Simulation summary

We ran PBEsol on hexagonal Au1 Ba2 Ni1 Sb2 (space group P-6m2) and found that its volumetric mass density is 7.435 g cm⁻³, its average nearest-neighbor distance is 2.922 Å, its length of lattice vector a is 4.561 Å, its c-axis length is 9.595 Å and its mean bond length between the Au site and its 3 nearest neighbours is 2.633 Å.

When Hf2Si3N5 (space group I4/mmm) is calculated with r2SCAN, the volumetric mass density is 8.302 g cm⁻³, the average nearest-neighbor distance is 1.887 Å, the length of lattice vector a is 2.922 Å, the c-axis length is 23.96 Å and the mean bond length between the Si site and its 6 nearest neighbours is 2.022 Å.